Calculated properties

NO surface species on tetragonal MoSi2(110) with Mo and Si in the outermost layer
functional: detailed balance with unit sticking on rev-vdW-DF2
remark: this method missed its lab check on binding energies; some starts fell apart, so it may be short-lived
log10(k_d/s⁻¹) for desorption at 200 °C: -16.1
log10(k_d/s⁻¹) for desorption at 300 °C: -10.3
log10(k_d/s⁻¹) for desorption at 400 °C: -6.2

CH3NC(CH3)NCH2 on Rh(111)
functional: detailed balance with unit sticking on RPBE//rev-vdW-DF2
remark: the same calculation in rev-vdW-DF2 missed its lab check on binding energies
log10(k_d/s⁻¹) for desorption at 200 °C: 5.0
log10(k_d/s⁻¹) for desorption at 300 °C: 7.4
log10(k_d/s⁻¹) for desorption at 400 °C: 9.1

[Al(CH3CH(CH2)CH3)2(Me-amd)] adsorbed on a (110)-oriented NiAl substrate with a mixed Al/Ni terminating layer, Me-amd: N,N'-dimethylacetamidinate
functional: detailed balance with unit sticking on r2SCAN+rVV10//rev-vdW-DF2
remark: the same calculation in rev-vdW-DF2 missed its lab check on binding energies
log10(k_d/s⁻¹) for desorption at 200 °C: 4.0
log10(k_d/s⁻¹) for desorption at 300 °C: 7.0
log10(k_d/s⁻¹) for desorption at 400 °C: 9.0

Ni(111) with adsorbed cyclo-CH2CH2CH2CHCH
functional: detailed balance with unit sticking on rev-vdW-DF2
remark: this method missed its lab check on binding energies
log10(k_d/s⁻¹) for desorption at 200 °C: 5.5
log10(k_d/s⁻¹) for desorption at 300 °C: 7.6
log10(k_d/s⁻¹) for desorption at 400 °C: 9.0

AlHBr2 on Mo(110)
functional: detailed balance with unit sticking on r2SCAN+rVV10//rev-vdW-DF2
remark: the same calculation in rev-vdW-DF2 missed its lab check on binding energies; some starts fell apart, so it may be short-lived
log10(k_d/s⁻¹) for desorption at 200 °C: -16.7
log10(k_d/s⁻¹) for desorption at 300 °C: -10.9
log10(k_d/s⁻¹) for desorption at 400 °C: -6.9

SiH3OC(CH3)(CHC(CH3)(O)) on the Co/Si-terminated CoSi(100) surface
functional: detailed balance with unit sticking on r2SCAN+rVV10//rev-vdW-DF2
remark: the same calculation in rev-vdW-DF2 missed its lab check on binding energies; a lower, chelated state may have been missed; the slab's lower magnetic state isn't used
log10(k_d/s⁻¹) for desorption at 200 °C: -15.0
log10(k_d/s⁻¹) for desorption at 300 °C: -8.9
log10(k_d/s⁻¹) for desorption at 400 °C: -4.7

SiH2Cl2 adsorbed on Cu(111)
functional: detailed balance with unit sticking on r2SCAN+rVV10//rev-vdW-DF2
remark: the same calculation in rev-vdW-DF2 missed its lab check on binding energies
log10(k_d/s⁻¹) for desorption at 200 °C: 7.3
log10(k_d/s⁻¹) for desorption at 300 °C: 8.9
log10(k_d/s⁻¹) for desorption at 400 °C: 9.9

adsorbed MoO2Br2 on Si-terminated Mo3Si(110)
functional: detailed balance with unit sticking on rev-vdW-DF2
remark: this method missed its lab check on binding energies
log10(k_d/s⁻¹) for desorption at 200 °C: -16.5
log10(k_d/s⁻¹) for desorption at 300 °C: -10.4
log10(k_d/s⁻¹) for desorption at 400 °C: -6.2

SiCl3OC(CH3)(CHC(CH3)(O)) surface species on (011)-oriented, Si-terminated PtSi (axes chosen so that b < a < c)
functional: detailed balance with unit sticking on rev-vdW-DF2
remark: this method missed its lab check on binding energies; a lower, chelated state may have been missed
log10(k_d/s⁻¹) for desorption at 200 °C: -7.1
log10(k_d/s⁻¹) for desorption at 300 °C: -2.6
log10(k_d/s⁻¹) for desorption at 400 °C: 0.6

Al(CH3CH(CH2)CH3)3/RhAl(110) (Al/Rh-terminated)
functional: detailed balance with unit sticking on r2SCAN+rVV10//rev-vdW-DF2
remark: the same calculation in rev-vdW-DF2 missed its lab check on binding energies; some starts fell apart, so it may be short-lived
log10(k_d/s⁻¹) for desorption at 200 °C: -3.0
log10(k_d/s⁻¹) for desorption at 300 °C: 0.9
log10(k_d/s⁻¹) for desorption at 400 °C: 3.5

cyclo[C(CHCH3)CHCHCHCH] on Ru/Si-terminated CsCl-type RuSi(110)
functional: detailed balance with unit sticking on r2SCAN+rVV10//rev-vdW-DF2
remark: the same calculation in rev-vdW-DF2 missed its lab check on binding energies
log10(k_d/s⁻¹) for desorption at 200 °C: -0.6
log10(k_d/s⁻¹) for desorption at 300 °C: 2.7
log10(k_d/s⁻¹) for desorption at 400 °C: 5.0

adsorbed AlBrI2 on Al-terminated Al3Ta(110)
functional: detailed balance with unit sticking on optB88-vdW//rev-vdW-DF2
remark: the same calculation in rev-vdW-DF2 missed its lab check on binding energies
log10(k_d/s⁻¹) for desorption at 200 °C: -8.8
log10(k_d/s⁻¹) for desorption at 300 °C: -4.3
log10(k_d/s⁻¹) for desorption at 400 °C: -1.1

HN(CH3)2 on the Si/Ti-terminated C54 TiSi2(131) surface (a < b < c setting)
functional: detailed balance with unit sticking on optB88-vdW//rev-vdW-DF2
remark: the same calculation in rev-vdW-DF2 missed its lab check on binding energies
log10(k_d/s⁻¹) for desorption at 200 °C: -1.0
log10(k_d/s⁻¹) for desorption at 300 °C: 2.0
log10(k_d/s⁻¹) for desorption at 400 °C: 4.1

O2 on Ru(10-15)
functional: detailed balance with unit sticking on optB88-vdW//rev-vdW-DF2
remark: the same calculation in rev-vdW-DF2 missed its lab check on binding energies; some starts fell apart, so it may be short-lived
log10(k_d/s⁻¹) for desorption at 200 °C: -13.8
log10(k_d/s⁻¹) for desorption at 300 °C: -8.6
log10(k_d/s⁻¹) for desorption at 400 °C: -4.9

cyclo-CH(SiH3)CHCHCHCH adsorption structure on CoSi2(110) with Co/Si surface termination
functional: detailed balance with unit sticking on rev-vdW-DF2
remark: this method missed its lab check on binding energies
log10(k_d/s⁻¹) for desorption at 200 °C: 4.0
log10(k_d/s⁻¹) for desorption at 300 °C: 6.6
log10(k_d/s⁻¹) for desorption at 400 °C: 8.3

adsorbed SiH3Br on the silicon-terminated (210) surface of TiSi (indexed with b < c < a)
functional: detailed balance with unit sticking on rev-vdW-DF2
remark: this method missed its lab check on binding energies
log10(k_d/s⁻¹) for desorption at 200 °C: 0.1
log10(k_d/s⁻¹) for desorption at 300 °C: 3.0
log10(k_d/s⁻¹) for desorption at 400 °C: 5.0